formula	space group	functional	result
Ce12Re5C15	P-62m	DFT (r2SCAN)	Ce 5d partial density of states at the Fermi level per eV per Ce atom 0.23; Ce 4f partial density of states at the Fermi level per eV per Ce atom 1.30; Re 5d partial density of states at the Fermi level per eV per Re atom 0.34; C 2p partial density of states at the Fermi level per eV per C atom 0.070
AuBr2Cl2Rb2	P-1, #2	r2SCAN+rVV10	total magnetic moment per atom 0.00 μB/atom
Ca2In2Mg2Sr	R-3m, #166	DFT (r2SCAN)	5s orbital population per In atom (occupied states) 1.6; band center ε_5s − EF of occupied In states -5.40 eV; 5p orbital population per In atom (occupied states) 4.0; band center ε_5p − EF of occupied In states -1.28 eV
FeNi	Cm, #8	DFT (r2SCAN)	formation energy per atom -0.03 eV/atom
InPtTi	P-62m, #189	DFT (r2SCAN)	average net Bader charge per Ti atom 1.42 e; average net Bader charge per Pt atom -1.64 e; average net Bader charge per In atom 0.22 e
SbTh	Pm-3m, #221	r2SCAN+rVV10	average net Bader charge per Th atom 1.43 e; average net Bader charge per Sb atom -1.43 e
Fr2S3Ti	Cmcm, #63	r2SCAN+rVV10	energy above the convex hull 0.0 meV atom⁻¹; crystallographic density Dx 5.12 g cm⁻³; formation energy per atom including spin-orbit coupling -1.613 eV/atom
AuGaLiY	F-43m, #216	DFT (r2SCAN)	conduction-band density-of-states effective mass 2.2 m_e; 300 K effective density of conduction-band states NC 8.2e+19 cm⁻³; gap to the next-higher conduction band 2.18 eV; mh* 0.29 m_e; hole density-of-states effective mass 1.7 m_e; effective valence band density of states (300 K) 5.4e+19 cm⁻³